We ran PBEsol on NbO8Ta2W [P-1, #2] and found that its average nearest-neighbor distance around Ta (CN = 6) is 2.040 Å.
We ran PBE on the (10-10) surface of MgLiP [P-62m] (22.7 Å film) and found that its ionization potential (IP) is 3.8 eV.
When a neutral Se vacancy (VSe) (next to 2 Bi and 4 Sb) in ordered BiSbSe1.5Te1.5 [P1, #1] (30-atom cell) is calculated with LDA, the theoretical largest E_g near the Fermi energy is 0.323 eV and the theoretical HOMO-LUMO energy gap ΔE_HL is 0.323 eV.
We ran rev-vdW-DF2 on a sheet of SSeW [Imm2, #44] (1 layer) and found that its ionization potential (IP) is 5.5 eV.